Within r2SCAN+rVV10, the (0 0 1) surface of C₂₀H₂₄N₂O₁₄Rb₂ in P1̄ (top layer H, then HO₂) is found to have a change in distance of the outermost H atoms from the slab midplane on relaxation of -0.24 Å.
A Zr-on-Sc substitution in ScY₃O₆ in R3̄ (site 3b at 0 0 0.5) was studied in r2SCAN with HSE06 band edges, where its charge-state transition level (2-/3-) referenced to the VBM equals 6.12 eV and its charge-state transition level (2-/3-) under the CBM equals 0.10 eV.
Within HSE06, a Li-on-Ca substitution in CdCa₉O₁₀ in C2/m (site 2a at 0 0 0) (remark: further charges may be stable) is found to have a charge-state transition level (1+/0) referenced to the VBM of 0.22 eV, a charge-state transition level (1+/0) under the CBM of 4.87 eV, a charge-state transition level (0/1-) referenced to the VBM of 0.66 eV and a charge-state transition level (0/1-) under the CBM of 4.43 eV.
Within r2SCAN+rVV10, the (100) surface of C14H20CuN4O12Zn in P-1 (ending in O over H and HO) is found to have a calculated E_gap at the surface of 1.29 eV.
Within r²SCAN, a chemically disordered alloy of (Nb₀.₂₅Ti₀.₇₅)₂AlC in P6₃/mmc is found to have a mean first-shell distance R for Nb–C pairs of 2.16 Å and a mean first-shell distance R for Ti–C pairs of 2.11 Å.
The (0 1 0) surface of lanthanum metaphosphate in C222₁ (top layer 2 O, then 2 P, from the bulk band edges) was studied in HSE06, where its E_vac − E_VBM equals 11.2 eV.
A random alloy of Ga0.25Fe0.75N in F-43m was studied in r²SCAN, where its average volume per atom equals 11 Å3/atom.
Within r²SCAN, the (101̄0) surface of Zn₂YbAs₂ in P3̄m1 (top layer half a plane of ZnAs, then ZnAs and, on the other side, top layer half a plane of ZnAs, then Yb) is found to have an averaged surface energy E_surf of 1.12 J/m^2 and an average tensile surface stress (τ11 + τ22)/2 of 0.7 N/m.
A F-on-O substitution complexed with a N-on-O substitution in hafnium silicate in I4₁/amd was studied in HSE06, where its binding energy of the complex for F(O)¹⁺ + N(O)²⁺ → (F(O)-N(O))³⁺ (positive means attraction) equals -0.51 eV, its binding energy of the complex for F(O)¹⁺ + N(O)¹⁺ → (F(O)-N(O))²⁺ (positive means attraction) equals -0.13 eV, its binding energy of the complex for F(O)¹⁺ + N(O)⁰ → (F(O)-N(O))¹⁺ (positive means attraction) equals 0.23 eV and its binding energy of the complex for F(O)¹⁺ + N(O)¹⁻ → (F(O)-N(O))⁰ (positive means attraction) equals 0.70 eV.
Within r2SCAN with HSE06 band edges, a Nd-on-Y substitution in Y₂OS₂ in P2₁/c (site 4e at 0.36 0.55 0.25, in the growth that favours it most) is found to have a formation energy with the Fermi level at midgap of 0.29 eV.
Within HSE06, a Ga-on-Zr substitution complexed with a Nb-on-Zr substitution in monoclinic zirconia (remark: the host may rearrange around Ga_Zr–Nb_Zr(+2)) is found to have a defect magnetic moment μ in the q = +2 state of 2 μ_B.
A Se monovacancy in AlInAg₂Se₄ in I4̄ was studied in DD-RSH-CAM, where its charge-state transition level (2+/0) referenced to the VBM equals 0.94 eV, its charge-state transition level (2+/0) under the CBM equals 1.17 eV, its charge-state transition level (0/1-) referenced to the VBM equals 1.99 eV and its charge-state transition level (0/1-) under the CBM equals 0.11 eV.